{"compound": "single In adatom on α-cristobalite SiO2(101) with 4.9 single silanols per nm²", "system": "non-reacted adsorption configuration", "method": "r²SCAN+rVV10", "remark": "this method missed its lab check", "adatom binding energy Eb, free-atom reference (positive = bound) [eV]": 0.69}
{"compound": "the reaction Co(Me-amd)* + H* → Co* + HMe-amd* on Co(0001)", "system": "HMe-amd: N,N'-dimethylacetamidine, Me-amd: N,N'-dimethylacetamidinate", "method": "optB88-vdW//rev-vdW-DF2", "remark": "the same calculation in rev-vdW-DF2 missed its lab check; the saddle is only one stage's, and another may be higher; DFT didn't follow the whole path", "activation energy Ea (reference: reactants adsorbed separately) [eV]": 1.70}
{"compound": "amorphous InGaZnO₄ with a low mass density of 4.75 g cm⁻³", "system": "Ga atom (bonded to 4 O; to 5 O without the defect; 2.00 Å from the defect) at an O vacancy (charge +2; the missing O was bonded to 1 In and 2 Ga; nearest metals Ga at 1.9 Å, Ga at 2.0 Å, In at 2.4 Å, Ga at 3.3 Å and Ga at 3.5 Å)", "method": "r2SCAN meta-GGA", "remark": "such values missed their lab check; a learned potential made the glass", "⁷¹Ga quadrupolar coupling constant C_Q [MHz]": 20.3, "quadrupole asymmetry parameter η": 0.14}
{"compound": "amorphous In-Ga oxide (In:Ga = 1:1)", "system": "O atom (bonded to 1 In and 2 Ga; 2.82 Å from the defect) at interstitial H (charge -1; as a hydroxyl; nearest metals Ga at 2.4 Å, Ga at 2.5 Å, In at 2.7 Å, In at 2.7 Å and Ga at 2.7 Å)", "method": "r2SCAN meta-GGA", "remark": "not checked against measurements; a learned potential made the glass; metals trap two of the electrons, and in HSE06 such forms are almost never as stable as charge +1; includes a lasting rearrangement of the glass; without the cell's charged background, about 0.2 eV higher per unit of positive charge; with the core hole its sign may differ", "O 1s BE shift (initial state only) vs. mean O BE of the defect-free film [eV]": -0.01, "ΔEB(O 1s, initial state) with respect to the same site in the defect-free cell [eV]": 0.03}
{"compound": "CHCHCCCH* → CHCHC* + CHC* on Ni/Si-terminated NiSi(111)", "method": "harmonic transition-state theory on r²SCAN+rVV10//rev-vdW-DF2", "remark": "the same calculation in rev-vdW-DF2 missed its lab check on barriers; no saddle was found on the path", "log10 of the forward rate constant in s⁻¹ at 200 °C": -4.0, "log10 of the forward rate constant in s⁻¹ at 300 °C": -0.8, "log10 of the forward rate constant in s⁻¹ at 400 °C": 1.5, "log10 of the backward rate constant in site⁻¹ s⁻¹ at 300 °C and unit coverages": 2.4}
{"compound": "adsorbate-free Ru (0001) facet", "system": "reacted SiMe3Cl (split into C3H9Si (on Ru) and Cl (on Ru)), at a coverage of 0.99/nm²", "method": "r²SCAN on r²SCAN+rVV10 geometries", "remark": "other products may be lower", "post-adsorption work function φ [eV]": 4.27}
{"compound": "cyclo[C(CH₂CH₃)(Si)CHCHCHCH]/δ-Ni₂Si(100), Ni-terminated (axes b < a < c)", "method": "rev-vdW-DF2", "total net Bader charge summed over the adsorbate atoms [e]": 0.07, "work function change upon adsorption at one adsorbate per 1.05 nm² [eV]": -0.82, "highest harmonic vibrational frequency of the adsorbate [1/cm]": 3094}
{"compound": "Nb in place of one Al atom 4.4 Å below the Al/Ir-terminated IrAl(110) surface", "method": "rev-vdW-DF2", "Nb z-coordinate relative to the top atoms of the clean slab (positive towards vacuum) [Å]": -4.31, "Nb displacement from the ideal lattice site [Å]": 0.08, "shortest d(Nb–Ir) [Å]": 2.58, "shortest d(Nb–Al) [Å]": 3.00, "q_Bader(Nb) [e]": 1.50, "maximum host-atom displacement [Å]": 0.15}
{"compound": "gas-phase ion-pair formation e⁻ + SiH3(OtBu) → SiH3⁻ + OtBu⁺ (rearranged) + e⁻", "method": "CCSD(T)//ωB97X-D3(BJ)", "remark": "not checked against measurements", "thermodynamic energy threshold E_thr at 0 K [eV]": 9.34}
{"compound": "TaN", "space_group": "Fm-3m", "system": "randomly placed Si atoms on Ta sites, 2.9 per 100 lattice sites, or 6% of the Ta sites", "method": "DFT (PBEsol)", "remark": "the perfect host distorts too", "ρ_calc [g/cm3]": 14.9, "volumetric strain with respect to the ideal crystal with an equal number of sites (error bar of at least 0.5 percentage points) [%]": -1.1}
{"compound": "pair of neutral O and Nb atoms in vacuum", "system": "head-on impact, CM-frame energies, lowest electronic state obtained", "method": "scalar-relativistic MP2", "remark": "not checked against measurements", "internuclear separation at closest approach for E = 1 eV [Å]": 1.261, "internuclear separation at closest approach for E = 3 eV [Å]": 1.231, "internuclear separation at closest approach for E = 10 eV [Å]": 1.150, "internuclear separation at closest approach for E = 30 eV [Å]": 1.017, "internuclear separation at closest approach for E = 100 eV [Å]": 0.828, "internuclear separation at closest approach for E = 300 eV [Å]": 0.643}
{"compound": "otherwise H-covered Si(110)", "system": "band of the umbrella of SiH3 bonded to Si (one mode per cell) at the reacting site before the step Si2H5* → SiH* + SiH4(g) (at two bonded surface atoms (Si-Si2H5 and Si-H)), 1.3 nm² cell", "method": "r²SCAN+rVV10", "remark": "not checked against measurements; this method's intensities are noisy on Si and Ge, and weak ones by twofold or more", "IR band intensity per simulation cell (electric field along the surface normal) [km/mol]": 60}
{"compound": "(0001)-oriented β-Si₃N₄ with 6.0 NH₂ and 6.0 NH surface species per nm²", "system": "gain peak (mostly the scissor of NH2 bonded to two Si) in the infrared difference spectrum (after less before, reacting groups only, field normal to the surface, 20 cm-1 line width) of the step N-H* + MoCl5 → N-MoCl4* + HCl, lateral cell size 1.5 nm²", "method": "r²SCAN+rVV10", "remark": "such values missed their lab check in r2SCAN+rVV10; the product may have lower forms", "harmonic vibrational frequency [1/cm]": 1587}
{"compound": "OSG network (SiCOH) of composition Si₃₂C₁₆O₄₈H₃₂ whose bridging units are 25% CH₂", "system": "reaction Si-C + H2 → Si-H + H-C of one molecule with one Si-C bond, a single typical 1.88 Å bond between the attacked Si (bound to 2 O, 2 C) and the leaving C (bound to 2 H, 2 Si, angles to the bond 107°, 108°, 118°)", "method": "rev-vdW-DF2 on r²SCAN+rVV10 geometries", "remark": "the same calculation in r2SCAN+rVV10 missed its lab check on reaction energies; the glass is a bond-switching model", "energy change on reaction, starting from the free gas and the gas-free glass (negative when favoured) [eV]": 0.49}
{"compound": "the gas-phase reaction CoCp(CO) + SiH(OSiH3)3 → CoH(Si(OSiH3)3)Cp(CO)", "system": "second reactant: a molecular model of a hydride; surface modeled: silica", "method": "collision-limit rate theory on r²SCAN-D4//ωB97X-D3(BJ)", "remark": "not checked against measurements; no saddle was found, and the real rate may be far lower; needs a change of spin, so may be far slower; the bond is only partly broken in the product", "log10 of the upper-bound rate coefficient in cm³/(molecule·s) at the high-pressure limit (HPL) for the singlet route at 100 °C": -9.6, "log10 of the upper-bound rate coefficient in cm³/(molecule·s) at the high-pressure limit (HPL) for the singlet route at 200 °C": -9.6, "log10 of the upper-bound rate coefficient in cm³/(molecule·s) at the high-pressure limit (HPL) for the singlet route at 300 °C": -9.5, "log10 of the upper-bound rate coefficient in cm³/(molecule·s) at the high-pressure limit (HPL) for the singlet route at 400 °C": -9.5}
{"compound": "MoF₅/SiH₄ thermal ALD of Mo₃Si (MoF₅ dosed first) on Si-terminated Mo₃Si(110)", "system": "doses: 10 Pa for 2 s then 100 Pa for 10 s, with 5 s purges", "method": "a mean-field microkinetic model on r²SCAN+rVV10//rev-vdW-DF2 (worse than guessing on published processes)", "remark": "this model missed its lab check; growth from the precursor alone may be false; some by-products' volatility is assumed; saturation is unsure, as dense layers rebuild the surface; self-limited growth, off the film's composition; the amount may depend on the film's assumed reach", "net Mo GPC at 300 °C [atoms/nm²]": 15, "net Si GPC at 300 °C [atoms/nm²]": 31, "net Mo GPC at 400 °C [atoms/nm²]": 14, "net Si GPC at 400 °C [atoms/nm²]": 27}
{"compound": "SiClBr⁺ formation from gas-phase SiFClBr (e⁻ + SiFClBr → SiClBr⁺ + F + 2e⁻)", "method": "CCSD(T)//ωB97X-D3(BJ)", "remark": "not checked against measurements", "thermodynamic energy threshold E_thr at 0 K [eV]": 14.06}
{"compound": "pair of neutral Ti and Ru atoms in vacuum", "system": "lowest-energy state found, with respect to the isolated atoms", "method": "scalar-relativistic LDA", "remark": "not checked against measurements", "interaction energy at a separation of 0.25 Å [eV]": 9953.4, "interaction energy at a separation of 0.3 Å [eV]": 6614.4, "interaction energy at a separation of 0.35 Å [eV]": 4421.4, "interaction energy at a separation of 0.4 Å [eV]": 3077.0, "interaction energy at a separation of 0.45 Å [eV]": 2210.3, "interaction energy at a separation of 0.5 Å [eV]": 1623.3}
{"compound": "gas-phase reaction ZnCpCl → ZnCp + Cl", "method": "r²SCAN-D4//PBE0-D3(BJ)", "ΔH_diss(298 K) of the bond [kJ mol⁻¹]": 421.7}
{"compound": "N atom adsorbed on the clean Pt(111) surface", "system": "surface coverage 0.94 /nm²", "method": "RPBE", "shortest N_ads–Pt_surf bond distance [Å]": 1.95}
{"compound": "fourth intermediate in the aqueous cleavage of the Si-O bond of Si(NH2)2(OH)-OSiH3 (a cluster model of silicon oxynitride) by HF with H3O⁺", "system": "3 further explicit waters, etchant at 1 mol/L, its parts already together, associative path; at this point: adduct", "method": "ωB97M-V/SMD//B3LYP-D4", "Wiberg bond index of the Si–O bond to the leaving group": 0.52, "net atomic charge of the silicon centre from intrinsic atomic orbitals [e]": 1.83, "IAO atomic charge on the departing O atom [e]": -0.97, "Wiberg index of the Si–F bond just formed": 0.49}
{"compound": "abstraction reaction NiCl₂ + CH₃ → NiCl + CH₃Cl in the gas phase", "method": "CCSD(T)//ωB97X-D3(BJ)", "remark": "the same calculation in ωB97M-V missed its lab check on transition metals' reaction enthalpies", "298 K reaction enthalpy [kJ mol⁻¹]": 15.6}
{"compound": "the gas-phase reaction HBr → Br + H", "method": "optB88-vdW//PBE0-D3(BJ)", "remark": "not checked against measurements", "ΔH_298K of reaction [kJ mol⁻¹]": 362.9}
{"compound": "Os/Mo interface with (0001)_hcp ∥ (110)_bcc", "system": "listed bottom to top, common cell with 15:14 surface unit cells, peak strain 0.7%, successive crystals' close-packed directions rotated 11°", "method": "r2SCAN meta-GGA", "remark": "an idealized interface", "areal Bader charge density of the bottom Os [e/nm²]": -3.7, "Bader charge per area on the upper Mo (positive = electron loss) [e/nm²]": 3.7}